Simulation summary

r²SCAN predicts that cubic NaSbF6 [Fm-3m] has a depth of the hole polaron level of 4.31 eV and a self-trapping energy of the hole polaron of 1.56 eV.

r²SCAN predicts that delafossite NdCuO2 has a depth of the hole polaron level of 0.95 eV and a self-trapping energy of the hole polaron of 0.34 eV.